Simulation summary

Zr₃NbPd₄Ga₄ (Cm, #8)
functional: SG4
remark: doubtful: it includes the strain energy of another functional's geometry
ΔEf: -0.6 eV/atom

Y₃RuNi₂ (P4/mmm, #123)
functional: MACE-MPA-0 (machine-learned potential)
elastic stiffness c44: 31.96 GPa
ν (Hill average): 0.312
vL (polycrystal): 4.484 km/s
polycrystalline shear wave velocity: 2.345 km/s
elastic Debye temperature θD: 289.0 K

K₂LiScI₅Br (Cm, #8)
functional: r²SCAN
remark: doubtful
average electron effective mass: 2.08 m_0

YHfNb₂Ge₂ (P4mm, #99)
functional: BEEF-vdW
electronic density of states near the Fermi level (within about 0.2 eV): 0.726 states/eV per atom

LaGdLu₂Co₄Si₄ (Imm2, #44)
functional: GGA-PBEsol
LaLuCo₂Si₂–GdLuCo₂Si₂ mixing energy (Imma endmembers as reference): 7.163 meV/atom
ν (Hill average): 0.284
vL (polycrystal): 4.148 km/s
polycrystalline shear wave velocity: 2.278 km/s
elastic Debye temperature θD: 294.1 K

ordered Sn₀.₅Ge₀.₅ (P6₃mc, #186), +1% uniaxial strain along [0001], other dimensions held
functional: LDA
electronic density of states near the Fermi level (within about 0.2 eV): 0.053 states/eV per atom

ordered Mg₀.₇₅Zn₀.₂₅O (Pmm2, #25), at 16 GPa
functional: GGA-PBEsol
remark: without LO-TO splitting
highest Γ-point phonon frequency: 635 cm⁻¹

Sc2InN3 (P-3m1), at 8 GPa
functional: GGA-PBEsol
volume per atom: 11 Å³ per atom

Ba2MgAs2 (Cmc21)
functional: PET-MAD-S 1.6 (machine-learned potential)
lowest zone-center optical phonon frequency (negative if imaginary): 61.82 cm⁻¹
average lattice thermal conductivity at room temperature: 1.828 W/(m K)
average κL at room temperature (isotopically pure): 1.837 W/(m K)

HfGeN₂O (I4mm, #107)
functional: MACE-MPA-0 (machine-learned potential)
lowest zone-center optical phonon frequency (negative if imaginary): 130.5 cm⁻¹

GeSi₂ (I4̄m2, #119)
functional: SCAN
volume per atom: 21 Å³ per atom

Mg₂Cd₄S₃Se₃ (Cm, #8)
functional: HISS
remark: doubtful
average electron effective mass: 0.25 m_0

LuZr₃ (Pmm2, #25)
functional: rMS-RPBEl
volume per atom: 25 Å³ per atom

IrPt₃Rh₄ (R3̄m, #166), at 3 GPa
functional: HSE
volume per atom: 14 Å³ per atom

L12 MnPt₃ (Pm3̄m, #221)
functional: HSE12s
remark: without LO-TO splitting
highest Γ-point phonon frequency: 213 cm⁻¹

NaBr₃ (P1̄, #2)
functional: B1WC
theoretical smallest direct gap: 2.733 eV